r²SCAN predicts that an H interstitial defect near the Al2O3–Al0.25Ga0.75N(0001) interface (2.1 Å into the amorphous Al2O3 from interface 2, the N face, (000-1), of Al0.25Ga0.75N against Al2O3, bonded to 1 O at charge +1, bonded to 2 Al at charge -1) (remark: one site in one model; a metastable level in HSE06; its depth differs with its charge; the same calculation in HSE06 missed its lab check) has an E(0/-1) − E_V, with E_V of Al0.25Ga0.75N of 0.76 eV. TASK gives Mg replacing a dangling-bond Al atom whose three back-bonds go to N, near the Si3N4/Al0.25Ga0.75N interface on the polar faces of Al0.25Ga0.75N (0.7 Å into the Al0.25Ga0.75N from interface 1, the metal face, (0001), of Al0.25Ga0.75N against Si3N4) (remark: one site in one model; one charge is only metastable; the same calculation in HSE06 missed its lab check) an E(0/-1) − E_V, with E_V of Al0.25Ga0.75N of 4.07 eV and an E(-1/-2) − E_V, with E_V of Al0.25Ga0.75N of 4.28 eV. TASK gives a Ga vacancy near the interface of SiO2 on the polar faces of Al0.25Ga0.75N (5.8 Å into the Al0.25Ga0.75N from interface 1, the metal face, (0001), of Al0.25Ga0.75N against SiO2, at a site bonded to 4 N) (remark: one site in one model; a broken-symmetry spin state; the same calculation in HSE06 missed its lab check) an E(0/-1) − E_V, with E_V of Al0.25Ga0.75N of 0.47 eV.